Computed values

Na4Y2ScInS8 in C2/m by DFT-r2SCAN → crystallographic density Dx 3.300 g/cm^3, mean NN distance 2.714 angstrom, lattice parameter a 13.43 angstrom, cell parameter along the b axis 7.777 angstrom, length of lattice vector c 7.977 angstrom, lattice angle β of the conventional cell 124.0 degrees
Al2Co2RhRuTi2 in P-4m2 by DFT-r2SCAN → crystallographic density Dx 7.445 g/cm^3, mean NN distance 2.571 angstrom, lattice parameter a 4.207 angstrom, length of lattice vector c 5.943 angstrom, average nearest-neighbor distance at the 8-coordinate Ru site 2.572 angstrom
Cr7Ir in P4/mmm by DFT-PBEsol (remark: doubtful) → crystallographic density Dx 9.902 g/cm^3, mean NN distance 2.448 angstrom, lattice parameter a 4.014 angstrom, length of lattice vector c 5.790 angstrom, mean first-shell distance ⟨R⟩ for the Cr site 2.570 angstrom
HfRh3B in Pm-3m by DFT-PBEsol → crystallographic density Dx 12.22 g/cm^3, mean NN distance 2.206 angstrom, lattice parameter a 4.075 angstrom, average nearest-neighbor distance at the 12-coordinate Hf site 2.882 angstrom
GaLiPtTi in P4_2/mmc by DFT-r2SCAN → crystallographic density Dx 9.180 g/cm^3, mean NN distance 2.706 angstrom
S2Se2Sn5Te in R3m by DFT-r2SCAN → crystallographic density Dx 5.672 g/cm^3, mean NN distance 2.875 angstrom, lattice parameter a 4.232 angstrom, length of lattice vector c 53.40 angstrom, average nearest-neighbor distance at the 6-coordinate Sn site 3.033 angstrom
Cu2Ni2Zn in R-3m by DFT-r2SCAN → crystallographic density Dx 8.998 g/cm^3, mean NN distance 2.479 angstrom, lattice parameter a 2.531 angstrom, length of lattice vector c 30.93 angstrom, average nearest-neighbor distance at the 12-coordinate Ni site 2.498 angstrom
InNi3Sn3 in Cm by DFT-r2SCAN → crystallographic density Dx 8.664 g/cm^3, mean NN distance 2.588 angstrom, lattice parameter a 12.16 angstrom, cell parameter along the b axis 4.069 angstrom, length of lattice vector c 5.230 angstrom, lattice angle β of the conventional cell 106.6 degrees
Ag9Zn in Pmmm by DFT-r2SCAN → crystallographic density Dx 10.14 g/cm^3, mean NN distance 2.852 angstrom, average nearest-neighbor distance at the 12-coordinate Zn site 2.854 angstrom
CoCu3Ni2Pt2 in Pmmm by DFT-PBEsol → crystallographic density Dx 13.07 g/cm^3, mean NN distance 2.556 angstrom, lattice parameter a 3.615 angstrom, cell parameter along the b axis 3.662 angstrom, length of lattice vector c 7.263 angstrom, average nearest-neighbor distance at the 12-coordinate Cu site 2.574 angstrom
Se5Sn4Zn in I4 by DFT-r2SCAN → crystallographic density Dx 5.823 g/cm^3, mean NN distance 2.694 angstrom, lattice parameter a 9.334 angstrom, length of lattice vector c 6.122 angstrom, average nearest-neighbor distance at the 5-coordinate Zn site 2.641 angstrom
ordered Ba0.5Ca0.5Te in P4/mmm by DFT-r2SCAN → crystallographic density Dx 4.617 g/cm^3, mean NN distance 3.386 angstrom, lattice parameter a 4.793 angstrom, length of lattice vector c 6.773 angstrom, average nearest-neighbor distance at the 6-coordinate Ca site 3.388 angstrom
NiZr4 in I4/mmm by DFT-r2SCAN → crystallographic density Dx 6.906 g/cm^3, mean NN distance 2.931 angstrom, lattice parameter a 3.222 angstrom, length of lattice vector c 19.62 angstrom, mean first-shell distance ⟨R⟩ for the Zr site 3.196 angstrom
Au3Cu2Sb in Cmmm by DFT-PBEsol → crystallographic density Dx 14.16 g/cm^3, mean NN distance 2.737 angstrom, lattice parameter a 4.132 angstrom, cell parameter along the b axis 12.28 angstrom, length of lattice vector c 3.880 angstrom, average nearest-neighbor distance at the 12-coordinate Sb site 2.899 angstrom
Zr2VS4Se2 in Cm by r²SCAN+D3(BJ) → crystallographic density Dx 4.419 g/cm^3, mean NN distance 2.493 angstrom, lattice parameter a 18.68 angstrom, cell parameter along the b axis 3.579 angstrom, length of lattice vector c 5.839 angstrom, lattice angle β of the conventional cell 90.08 degrees
GeTa7 in I4/mmm by DFT-PBEsol → crystallographic density Dx 16.04 g/cm^3, mean NN distance 2.804 angstrom, lattice parameter a 4.612 angstrom, length of lattice vector c 13.04 angstrom, mean first-shell distance ⟨R⟩ for the Ta site 2.954 angstrom
Co3FeMnNi3 in Cccm by DFT-PBEsol → crystallographic density Dx 9.094 g/cm^3, mean NN distance 2.457 angstrom, lattice parameter a 6.957 angstrom, cell parameter along the b axis 7.002 angstrom, length of lattice vector c 6.952 angstrom
AuPdSn4 in I-4m2 by DFT-r2SCAN → crystallographic density Dx 9.256 g/cm^3, mean NN distance 2.738 angstrom, lattice parameter a 5.606 angstrom, length of lattice vector c 8.885 angstrom, average nearest-neighbor distance at the 6-coordinate Pd site 2.808 angstrom
C13H6F4O4Se in P212121 by rVV10 → crystallographic density Dx 2.092 g/cm^3, mean NN distance 1.286 angstrom, cell parameter along the b axis 7.354 angstrom, length of lattice vector c 26.44 angstrom, average nearest-neighbor distance at the 2-coordinate Se site 1.891 angstrom
CdPrSe3Tl in Cmcm by DFT-PBEsol → crystallographic density Dx 6.837 g/cm^3, mean NN distance 2.779 angstrom, lattice parameter a 4.278 angstrom, cell parameter along the b axis 14.17 angstrom, length of lattice vector c 11.13 angstrom, average nearest-neighbor distance at the 13-coordinate Tl site 3.682 angstrom
PtS6Se2W3 in C2/m by r²SCAN+rVV10 → crystallographic density Dx 7.766 g/cm^3, mean NN distance 2.429 angstrom, lattice parameter a 24.17 angstrom, cell parameter along the b axis 3.335 angstrom, length of lattice vector c 6.006 angstrom, lattice angle β of the conventional cell 104.3 degrees
CoIn6Ni in P4/mmm by DFT-PBEsol → crystallographic density Dx 8.376 g/cm^3, mean NN distance 2.783 angstrom, lattice parameter a 3.058 angstrom, length of lattice vector c 17.10 angstrom, average nearest-neighbor distance at the 14-coordinate In site 3.258 angstrom
rock-salt GaN, -1.5% biaxial strain in the (110) plane by DFT-HSE06 → crystallographic density Dx 7.632 g/cm^3, mean NN distance 2.073 angstrom, distance from gallium to the closest atom in its first coordination shell 2.073 angstrom, longest Ga–neighbour distance in the first coordination sphere 2.096 angstrom, strain perpendicular to the (110) plane 0.725 %; vs measured: unstrained GaN (P63mc): density 6.1 g/cm³ (298 K)
HfO8SiTi2 in Pmmn by DFT-r2SCAN → crystallographic density Dx 5.815 g/cm^3, mean NN distance 1.870 angstrom, lattice parameter a 6.409 angstrom, cell parameter along the b axis 6.463 angstrom, length of lattice vector c 5.933 angstrom, average nearest-neighbor distance at the 6-coordinate Ti site 1.972 angstrom